DFT results

IrRu3 [C2/m, #12] / SevenNet-0 (machine-learned potential) / formation energy: -0.03 eV/atom
Nb3Pd2 [I4/mmm, #139] / PBEsol+SOC / formation energy: -0.28 eV/atom
CsRbNiC2 [P-6m2, #187] / DFT (LDA) / formation energy: 0.14 eV/atom
C10ZnMn2O10 [P-1] / r²SCAN+rVV10 / formation energy: -0.78 eV/atom
K4BeAsP [R3m] / DFT (LDA) (remark: doubtful: it includes the strain energy of another functional's geometry) / formation energy: -0.40 eV/atom
Sc6PtTe2 [P-62m, #189] / DFT-PBEsol / formation energy: -0.92 eV/atom
SrCa2TeN4 [Pmn2_1, #31] / DFT-HSE06 / formation energy: -0.47 eV/atom
NbSi6C3Ge4 [R3m] / DFT-r2SCAN / formation energy: 0.30 eV/atom